Computed values

Q: What does RPBE give for a single Ag adatom on Mo(110) under 3% of biaxial compression (remark: not checked against measurements)?
A: The adatom migration barrier for hopping in the most favourable direction is 0.131 eV.

Q: What does DFT (PBEsol) give for a single hafnium atom on the (111) face of copper (remark: the same calculation in r2SCAN+rVV10 missed its lab check on barriers)?
A: The adatom migration barrier for hopping in the most favourable direction is 0.050 eV.

Task: estimate the DFT (PBEsol) result for a single carbon atom on the (100) face of iridium (remark: the same calculation in r2SCAN+rVV10 missed its lab check on barriers).
Answer: adatom migration barrier for hopping in the most favourable direction 1.174 eV